DFT results

PtAu (P-6m2) / r²SCAN / density of states within about 0.4 eV of the Fermi level 0.554 states/eV per atom
NiAuMg2 (P4/mmm) / GGA-PBE / density of states within about 0.4 eV of the Fermi level 0.469 states/eV per atom / highest zone-centre vibration of the computed cell 301.7 cm⁻¹
antiperovskite Ti3InC / LDA / density of states within about 0.4 eV of the Fermi level 0.721 states/eV per atom
Sn2SSe (P3m1) / GGA-PBEsol (remark: doubtful) / density of states within about 0.4 eV of the Fermi level 0.148 states/eV per atom
TaNbW2Mo2 (Amm2), 1 + 1 superlattice / GGA-PBEsol / density of states within about 0.4 eV of the Fermi level 0.498 states/eV per atom
hcp Hf / SCAN / density of states within about 0.4 eV of the Fermi level 0.797 states/eV per atom
FePdPt2 (P4/mmm) / GGA-PBEsol / density of states within about 0.4 eV of the Fermi level 1.087 states/eV per atom / spin polarisation near the Fermi level -41.47 % / largest spin moment on one atom 3.160 μB
CoRhNi2Cu2 (P3m1), m/n superlattice, m = 2, n = 2 / GGA-PBE / density of states within about 0.4 eV of the Fermi level 1.121 states/eV per atom / spin polarisation near the Fermi level -45.70 % / largest spin moment on one atom 1.682 μB
hexagonal MnNiGe / optB86b-vdW / density of states within about 0.4 eV of the Fermi level 0.704 states/eV per atom / spin polarisation near the Fermi level -19.11 % / largest spin moment on one atom 2.695 μB
Li2InSb (P4/mmm) / GGA-PBEsol / density of states within about 0.4 eV of the Fermi level 0.299 states/eV per atom
NbVO4 (Pmn21), m/n superlattice, m = 2, n = 2 / LDA / density of states within about 0.4 eV of the Fermi level 0.479 states/eV per atom / spin polarisation near the Fermi level 56.76 % / largest spin moment on one atom 1.212 μB
AgPd (P3m1), m/n superlattice, m = 2, n = 2 / SCAN (remark: doubtful) / density of states within about 0.4 eV of the Fermi level 0.683 states/eV per atom
HfVO4 (I-4m2) / PBE+U (remark: doubtful) / density of states within about 0.4 eV of the Fermi level 0.399 states/eV per atom / spin polarisation near the Fermi level 100 %
Ta3Ti3BSi2 (P-62m), m/n superlattice, m = 1, n = 1 / GGA-PBEsol (remark: doubtful) / density of states within about 0.4 eV of the Fermi level 0.675 states/eV per atom
AgPtCuAl (P4/mmm), 1 + 1 superlattice / r²SCAN / density of states within about 0.4 eV of the Fermi level 0.266 states/eV per atom
CoCuAl2 (P4/mmm) / GGA-PBE / density of states within about 0.4 eV of the Fermi level 0.388 states/eV per atom / spin polarisation near the Fermi level 0.23 % / largest spin moment on one atom 0.506 μB
fcc Rh / PW91 / density of states within about 0.4 eV of the Fermi level 1.467 states/eV per atom
Pt3Sb (I4/mmm) / GGA-PBE / density of states within about 0.4 eV of the Fermi level 0.329 states/eV per atom
hexagonal close-packed Pd / RPBE / density of states within about 0.4 eV of the Fermi level 1.811 states/eV per atom
Li2NaSi (I4/mmm) / PBE+D3 / density of states within about 0.4 eV of the Fermi level 0.453 states/eV per atom
Fe2CoNiB4 (Pm), m/n superlattice, m = 1, n = 1 / GGA-PBE / density of states within about 0.4 eV of the Fermi level 0.573 states/eV per atom / largest spin moment on one atom 0.883 μB
fcc Pt / GGA-PBEsol / density of states within about 0.4 eV of the Fermi level 1.492 states/eV per atom / Drude plasma energy (mean over directions) 8.879 eV / resistivity times mean free path, ρλ (mean over directions) 3.452 10⁻¹⁶ Ω m² [experimental value: plasma energy = 6.6 eV (300 K, infrared Drude fit)]
WMoCo3Ni3 (P-6m2), 1 + 1 superlattice / RPBE / density of states within about 0.4 eV of the Fermi level 0.991 states/eV per atom
TaNbTiCN2 (Pm), m/n superlattice, m = 1, n = 1 / AM05 / density of states within about 0.4 eV of the Fermi level 0.434 states/eV per atom
NbWRe (Cmme), m/n superlattice, m = 2, n = 2 / TPSS / density of states within about 0.4 eV of the Fermi level 0.589 states/eV per atom
Au2AlPbO4 (P-6m2), m/n superlattice, m = 2, n = 2 / rev-vdW-DF2 / density of states within about 0.4 eV of the Fermi level 0.251 states/eV per atom
Ru4Zn2SnGe (P4/mmm), m/n superlattice, m = 2, n = 2 / r²SCAN / density of states within about 0.4 eV of the Fermi level 0.891 states/eV per atom
HfZrCo4 (F-43m), m/n superlattice, m = 1, n = 1 / TPSS / density of states within about 0.4 eV of the Fermi level 1.265 states/eV per atom
Heusler Co2MnSb (Fm-3m) / GGA-PBEsol / density of states within about 0.4 eV of the Fermi level 0.485 states/eV per atom / spin polarisation near the Fermi level 2.86 % / largest spin moment on one atom 3.423 μB
PdNiTe4 (P2/m) / LDA / density of states within about 0.4 eV of the Fermi level 0.509 states/eV per atom
TaNbC2 (P-6m2) / MS2 / density of states within about 0.4 eV of the Fermi level 0.737 states/eV per atom
Nb2CN (Pmm2) / r²SCAN+SOC / density of states within about 0.4 eV of the Fermi level 0.506 states/eV per atom